Task: estimate the r2SCAN+rVV10 result for a neutral magnesium-on-nickel antisite defect (Mg_Ni) in NiMgF5 (space group C2/c, No. 15) (28-atom supercell, referenced to the pure elements) (remark: not the ground state; doubtful: it includes the strain energy of another functional's geometry).
Answer: defect formation enthalpy ΔH_f -3.9 eV

Task: estimate the PET-OMat-S (machine-learned potential) result for a neutral arsenic vacancy defect (v_As) (next to 3 Ge) in BeNa2GeAs2 (space group P3m1, No. 156) (54-atom supercell, referenced to the pure elements).
Answer: defect formation enthalpy ΔH_f 1.9 eV